Q: What does optPBE-vdW give for the Mn-Pd-Ga compound MnPd2Ga (Fm-3m)?
A: The magnetic moment per atom is 1.02 μB/atom.

Task: estimate the DFT-r2SCAN result for MnFe2Ni (I4/mmm) (+2% biaxial strain in the (001) plane, other dimensions held) (remark: doubtful: it relaxed to a cell whose proportions differ from the given one's by over 8%).
Answer: magnetic moment per atom 2.47 μB/atom

Task: estimate the DFT-PBEsol result for Fe6Co3SiGe2 (C2/m) (remark: doubtful: it relaxed to a cell whose proportions differ from the given one's by over 8%).
Answer: magnetic moment per atom 1.25 μB/atom

Task: estimate the DFT (LDA) result for the Ti-V-Sn compound TiV2Sn (Ama2) (cell parameters taken from TiNb2Sn).
Answer: magnetic moment per atom 0.26 μB/atom

Q: What does rev-vdW-DF2+SOC give for RbMnSe2 (I-4m2)?
A: The magnetic moment per atom is 1.00 μB/atom.

Task: estimate the TASK result for CrF6GeIn (P3) (uniaxial strain ∥ [11-20]: -1.5%).
Answer: magnetic moment per atom 0.33 μB/atom

Task: estimate the r²SCAN+SOC result for the Fe-Al compound Fe7Al2 (P-3m1) (biaxially strained by +3.6% in the (0001) plane).
Answer: magnetic moment per atom 1.98 μB/atom

Q: What does DFT-PBEsol give for Er3InO (erbium indium oxide) (Pm-3m)?
A: The magnetic moment per atom is 1.43 μB/atom.

Task: estimate the WC result for Zr2TiAuN (zirconium titanium gold nitride) (P4/mmm) (cell parameters taken from Zr2VAuN).
Answer: magnetic moment per atom 0.12 μB/atom

Task: estimate the DFT-HSE06 result for NiO (nickel oxide) (R-3m) (uniaxial strain ∥ [11-20]: -0.75%).
Answer: magnetic moment per atom 0.00 μB/atom

Task: estimate the DFT-PBEsol result for the Co-Ni compound Co5Ni (P4/mmm).
Answer: magnetic moment per atom 1.46 μB/atom

Task: estimate the DFT-r2SCAN result for VRuPtAu (Pmmm) (-3% biaxial strain in the (100) plane) (remark: doubtful).
Answer: magnetic moment per atom 0.09 μB/atom